Simulation summary

In₂GaSbAs₂ (P3m1), Ge incorporated on the As sublattice (next to 3 Ga and 1 In), 1 in every 8 substituted; PET-OMAD-S (machine-learned potential); substitution energy E_sub 0.63 eV